Formula & Symmetry & Case & Theory & Remark & Result \\
\hline
HgMgTe$_{2}$ & Pmn2$_{1}$, No. 31 & at 3 GPa & HSE06 & - & lattice parameter a 4.526 Å; b lattice parameter 8.974 Å; unit-cell parameter c 6.361 Å; calculated density 6.172 g/cm^3; avg. NN distance r$_{NN}$ 2.744 Å; shortest Hg nearest-neighbour distance 2.781 Å \\
rock-salt BaO & - & +2.4% biaxial strain parallel to (001), zero out-of-plane strain & rigid-ion Morse (force field) & - & strain energy 10.52 meV/atom; avg. in-plane stress (+ = tension) 3.139 GPa \\
MoMgSrBaO$_{6}$ & F$\bar{4}$3m, No. 216 & at 15 GPa & r²SCAN & - & mean atomic volume 12 A^3/atom \\
Mg2Mn2Ti & I4/mmm & - & r²SCAN & doubtful & mean atomic volume 18 A^3/atom \\
LaRh2Si2P & I4/mmm & - & PBEsol & - & minimum optical phonon frequency ω$_{min}$ at the Γ point (imaginary modes negative) -65.64 cm-1 \\
AuAgCa$_{2}$O$_{4}$ & C2/m, No. 12 & - & PBEsol & - & polycrystalline transverse sound velocity 2.459 km/s; Debye temperature Θ$_{D}$ from the average sound velocity 344.4 K \\
AlPdRh$_{2}$ & P4/mmm, No. 123 & at the lattice parameters of Rh$_{2}$CuAl & HISS & - & density of electronic states g(E) within roughly 0.2 eV on either side of the Fermi level 0.533 states/eV per atom; ⟨v$_{F}$⟩ 4.721 10⁵ m/s \\
Sn$_{4}$Pd$_{4}$SrBa & P$\bar{1}$, No. 2 & - & PET-OMAD-S (machine-learned potential) & - & modulus of rigidity (Hill average) 14.27 GPa; isotropic Young's modulus in the Voigt–Reuss–Hill (VRH) scheme 39.78 GPa; highest Γ-point phonon frequency of the simulation cell 187.3 cm-1; enthalpy of mixing ΔH$_{mix}$ from the C2/m end members BaPd$_{2}$Sn$_{2}$ and SrPd$_{2}$Sn$_{2}$ 0.696 meV/atom; Poisson's ratio (Voigt–Reuss–Hill average) 0.394; aggregate compressional wave velocity V$_{P}$ 3.228 km/s \\
BiIn$_{2}$Sb & P$\bar{4}$m2, No. 115 & - & HSE06 & - & highest Γ-point phonon frequency of the simulation cell 168.5 cm-1; enthalpy of mixing ΔH$_{mix}$ from the F$\bar{4}$3m end members InSb and InBi 5.259 meV/atom \\
Ga$_{4}$NP$_{2}$As & P$\bar{4}$m2, No. 115 & - & r²SCAN & without LO-TO splitting & highest-frequency Γ mode without LO–TO splitting 468 cm-1 \\
hcp Pt & - & - & LDA & - & density of electronic states g(E) within roughly 0.2 eV on either side of the Fermi level 1.852 states/eV per atom; ⟨v$_{F}$⟩ 3.841 10⁵ m/s \\
Ti$_{2}$YN$_{3}$ & I4/mmm, No. 139 & at the lattice parameters of YZr$_{2}$N$_{3}$ & PET-MAD-S 1.6 (machine-learned potential) & without LO-TO splitting & highest-frequency Γ mode without LO–TO splitting 559 cm-1 \\
Al$_{2}$PdNiTa$_{2}$ & C2/m, No. 12 & - & EAM (force field) & doubtful: it relaxed to a cell whose proportions differ from the given one's by over 8% & bulk modulus B$_{0}$ 141 GPa \\
Ti2TaC2 & C2/c & - & OFR2 & - & ΔH$_{f}$ -0.8 eV atom⁻¹ \\
Mn$_{3}$Nb$_{2}$Ta & P4/mmm, No. 123 & - & HSEsol & - & density of electronic states g(E) within roughly 0.2 eV on either side of the Fermi level 0.185 states/eV per atom \\
Al$_{2}$GaBAs$_{4}$ & Amm2, No. 38 & - & r²SCAN & - & average electron effective mass 0.18 m₀ \\
PbZnAg$_{2}$Se$_{4}$ & I$\bar{4}$, No. 82 & - & SevenNet-0 (machine-learned potential) & - & bulk modulus B$_{0}$ 45 GPa \\
Ni$_{2}$Zn$_{3}$Y & Cmmm, No. 65 & - & PET-OMat-S (machine-learned potential) & - & modulus of rigidity (Hill average) 52.09 GPa; isotropic Young's modulus in the Voigt–Reuss–Hill (VRH) scheme 134.2 GPa; Poisson's ratio (Voigt–Reuss–Hill average) 0.288; aggregate compressional wave velocity V$_{P}$ 4.928 km/s; polycrystalline transverse sound velocity 2.690 km/s; Debye temperature Θ$_{D}$ from the average sound velocity 358.4 K \\
ZnCd$_{3}$Te$_{4}$ & Amm2, No. 38 & -3% strain applied along the [100] axis & HSE06 & - & calculated E$_{g}$ (direct) 1.442 eV; strain energy 4.460 meV/atom; σ (uniaxial, tension positive) -1.419 GPa \\
AlFeCr$_{2}$ & Pmmm, No. 47 & - & SCAN+rVV10 & doubtful & calculated VBM–CBM gap 0.0 eV \\
Al$_{3}$AgZr$_{4}$ & Pmmm, No. 47 & - & r²SCAN & - & room-temperature resistivity 46 μΩ-cm \\
GeNb$_{3}$C$_{3}$Sn & Amm2, No. 38 & - & r²SCAN & - & Debye temperature Θ$_{D}$ from the average sound velocity 322.9 K \\
Ni$_{3}$Au & Pm$\bar{3}$m, No. 221 & - & r²SCAN & - & mean atomic volume 12 A^3/atom \\
Al$_{3}$Ga$_{4}$P$_{3}$Sb$_{4}$ & R3m, No. 160 & sheared by +6.75% between the [0001] and [1$\bar{1}$00] axes & HSE06 & - & calculated E$_{g}$ (direct) 0.184 eV; strain energy 13.48 meV/atom; stress in shear 2.563 GPa \\
cristobalite-type PNO & I2$_{1}$2$_{1}$2$_{1}$, No. 24 & +1.6% [100] uniaxial strain, lateral dimensions fixed & HSE06+BSE & - & ground-state direct-exciton binding energy 0.935 eV; excitation energy of the lowest-lying bright excitonic state 6.265 eV; BSE refractive index at 589 nm 1.848 \\
Ti2RhPtGa2 & P-6m2 & - & SevenNet-l3i5 (machine-learned potential) & - & C$_{44}$ 15.10 GPa; Poisson's ratio (Voigt–Reuss–Hill average) 0.434; aggregate compressional wave velocity V$_{P}$ 4.592 km/s; polycrystalline transverse sound velocity 1.569 km/s; Debye temperature Θ$_{D}$ from the average sound velocity 213.7 K \\
Bi$_{3}$Mn$_{6}$Se$_{2}$S & C2/m, No. 12 & - & HSE06 & not the ground state & net magnetic moment μ 2.3 Bohr magnetons per atom \\
SnHg$_{3}$S$_{2}$Te$_{2}$ & P3m1, No. 156 & at 6 GPa & r²SCAN & - & density of electronic states g(E) within roughly 0.2 eV on either side of the Fermi level 0.137 states/eV per atom \\
AlCu$_{2}$Ti & Fm$\bar{3}$m, No. 225 & - & r²SCAN & - & density of electronic states g(E) within roughly 0.2 eV on either side of the Fermi level 0.406 states/eV per atom; ⟨v$_{F}$⟩ 5.191 10⁵ m/s; unscreened plasma energy averaged over polarisation directions 4.861 eV; orientation-averaged ρλ product 11.45 10⁻¹⁶ Ω m² \\
Mg6Se4TeS & Cm & - & vdW-DF2 & doubtful: it includes the strain energy of another functional's geometry & ΔH$_{f}$ -1.4 eV atom⁻¹ \\
Ti$_{2}$LaSi$_{2}$N & I4/mmm, No. 139 & at the lattice parameters of LaRu$_{2}$Si$_{2}$N & r²SCAN & - & unscreened plasma energy averaged over polarisation directions 3.448 eV; Drude ħω_p (ab-plane component) 3.177 eV; ħω_p,c 3.935 eV; orientation-averaged ρλ product 11.10 10⁻¹⁶ Ω m²; product of resistivity and electron mean free path in the ab plane 13.18 10⁻¹⁶ Ω m²; ρ$_{0λ}$ along c 8.436 10⁻¹⁶ Ω m² \\
YPt6B2 & P6/mmm & - & mBEEF & - & density of electronic states g(E) within roughly 0.2 eV on either side of the Fermi level 0.280 states/eV per atom \\